First-principles data

| compound | system | theory | remark | harmonic wavenumber of the band's lowest mode [cm-1] | harmonic wavenumber of the band's highest mode [cm-1] |
|---|---|---|---|---|---|
| α-cristobalite SiO2(101) slab bearing 4.9 single silanols (≡Si-OH) per square nanometer of surface | band of the symmetric C-H stretch of CH3 bonded to N (2 modes per cell) at the reacting site after the step O-Hf(C5H5)(NMe2)2* → O-HfH(C5H5)(NMe2)* + MeN=CH2 (earlier: HfCp(NMe2)3 binds at O-H and loses NMe2 as HNMe2), computational cell 1.6 nm² in area | r2SCAN+rVV10 | such values missed their lab check in r2SCAN+rVV10; the product may have lower forms | 2956 | 2961 |
| otherwise hydrogen-covered silicon (110) face | band of the Si-H stretch of SiH bonded to three Si (2 modes per cell) at the reacting site after the step Si2H6(g) → SiH3* + SiH3* (at two bonded surface atoms (bare Ge and bare Ge)), computational cell 1.3 nm² in area | r2SCAN+rVV10 | the product may have lower forms | 2158 | 2163 |